Calculated properties

crystal  space group  system  method  remark  result
Sr3Tl  P4/mmm  -  DFT (LDA)  doubtful: it relaxed to a cell whose proportions differ from the given one's by over 8%  computed E_gap 0.00 eV
MnSn2TaO8  Immm  -  r2SCAN+rVV10  -  volume per atom 11.6 Å3/atom
Hf2 O8 Pb1 Zr1  P-42m  -  WC  doubtful  directionally averaged hole effective mass (harmonic mean) 1.635 m_e
Li1 Nb1 Pt2  P4/mmm  +2% biaxial strain in the (001) plane  hybrid DFT (HSE06)  -  computed E_gap 0.00 eV
Na2 Nb1 O4 Tl1  I-42m  -  RPA@r2SCAN  -  formation energy -2.11 eV per atom
Pb7 Se3 Te4  R-3m  -1.6% uniaxial strain along [0001]  DFT-PBEsol  -  electron effective mass 0.12 m_e
CeNi  Pm-3m  -  DFT (LDA)  -  volume per atom 18.2 Å3/atom
Fe2 Mn3 Ni2 Ru1  R3m  -  DFT (r2SCAN)  doubtful  magnetization M 2.16 Bohr magnetons per atom
Ba1 Ga2 Pt1 Zn1  I-4m2  -  vdW-DF2  -  volume per atom 25.1 Å3/atom
Ag1 Cu7  P-6m2  at 12 GPa  EAM (force field)  -  volume per atom 12.7 Å3/atom
Ge1 Ni3 Te4  I-42m  -  DFT-PBEsol  -  formation energy -0.07 eV per atom
Ba2PbBr3I3  P-62c  -  ωB97X  doubtful: it includes the strain energy of another functional's geometry  energy relative to the P-62m ordering 80.21 meV atom⁻¹
Li3CuF6  R3  on the lattice of Li3AgF6  MVS  doubtful: the cells may be in different spin or electronic states, so their differences needn't come from the stated change  magnetization M 0.20 Bohr magnetons per atom
C1 La2 N1 Ni4 Sb2  C2/m  +1.5% uniaxial strain along [010]  hybrid DFT (HSE06)  -  D(E) averaged from about 0.2 eV below to about 0.2 eV above E_F 0.383 states/eV per atom; E_strain 1.380 meV atom⁻¹; tension-positive uniaxial stress 1.858 GPa
Cu1 Tl5  P4/mmm  -  DFT-PBEsol  -  formation energy 0.13 eV per atom
Al2 Ir4 Mo1 W1  P4/mmm  on the lattice of MoWIr4Ga2  DFT (r2SCAN)  -  D(E) averaged from about 0.2 eV below to about 0.2 eV above E_F 0.285 states/eV per atom
Ge1 H4  I-43m  -  rev-vdW-DF2  doubtful  directionally averaged hole effective mass (harmonic mean) 1.257 m_e
ZrMoSiC3  P3m1  on the lattice of TiMoSiC3  hybrid DFT (HSE06)  -  computed E_gap 0.00 eV
Te1 Ti7  Fm-3m  -  BEEF-vdW  -  volume per atom 17.5 Å3/atom
As1 Be2 P3 Sn2  C2  -  vdW-DF2  -  electron effective mass 0.34 m_e
Fe5 Ga1  P-3m1  -  DFT (r2SCAN)  -  volume per atom 12.0 Å3/atom
C14H12N2O4  P-1  -  GLLB-SC  -  computed E_g (direct) 4.365 eV
Al1 B5 N4 P2  P-6m2  -  hybrid DFT (HSE06)  -  computed E_g (direct) 1.662 eV
B1 Ga4 N2 P3  R3m  -  DFT-PBEsol  -  formation energy 0.07 eV per atom